Simulation summary

Compound, Space group, Method, Result
cubic Zr2C, "Fd-3m, #227", DFT (r2SCAN), ΔHf -0.74 eV/atom
Zr3TaN4, "P4/mmm, #123", DFT (PBEsol), net magnetic moment μ 0.00 μB per atom
LiCr4Rh(CO)20(C2HNF2)3(CN)F2, "P1, #1", hybrid DFT (HSE06), calculated bandgap energy 1.93 eV
BaO, "F-43m, #216", DFT (r2SCAN), net magnetic moment μ 0.00 μB per atom